DFT results

Task: estimate the PBEsol result for CaEuMg4Cu4 (P-1, No. 2).
Answer: cell volume per atom 20.9 Å³ per atom

Task: estimate the PBEsol result for Mg2SiGeP2As2 (P1) (P1 order with 50% unlike pairs).
Answer: cell volume per atom 22.7 Å³ per atom